Calculated properties

When NbTaAgLiTe₆ in Cm is calculated with PBEsol, the theoretical band gap is 0.00 eV.
We ran PBE on CsCl-type CoSi and found that its formation enthalpy is -0.41 eV atom⁻¹. Experimentally, CoSi (FeSi type, P213) has a formation enthalpy of -24 kcal/mol.
We ran HSE06 on the (112̄0) surface of PbAs₂O₆ in P3̄1m (10.0 Å thin film) and found that its theoretical band gap is 4.23 eV.
When the (001) surface of δ′-Ti2N in I41/amd (13.2 Å film) is calculated with PBEsol, the average nearest-neighbour interatomic distance is 2.037 Å, the z_max − z_min of the slab's atomic positions is 11.21 Å and the shortest nearest-neighbor distance is 2.003 Å.
We ran PBEsol on a substitutional S impurity at the P site in FeLiP in P4/nmm (1-in-8 replacement) (remark: doubtful: it includes the strain energy of another functional's geometry) and found that its ΔE_sub is -0.33 eV.
We ran LDA on the (112̄0) surface of GaInPAs in R3m (6.2 Å thin film) and found that its ionization energy is 5.30 eV.
When CoMn in P6̄m2 is calculated with LDA (remark: doubtful: it includes the strain energy of another functional's geometry), the formation enthalpy is -0.04 eV atom⁻¹.
When SrPbTi2O6 in I-42m is calculated with PBEsol, the ω_max(Γ) of the simulation cell is 803.5 cm-1.